DFT results

Task: estimate the r2SCAN+rVV10 result for the ligand transfer O* + SF4 → O-SF3* + F*, which hands F to a top In atom (originally bonded to 5 O) on bare (111) facet of bixbyite-structured In2O3 (surface area of 1.78 nm² per cell) (remark: other bonds change too; the ligand ends on another atom).
Answer: F-In distance in the product between the atoms that were meant to bond 3.81 Å and bond distance of the new S–O bond in the final state 1.49 Å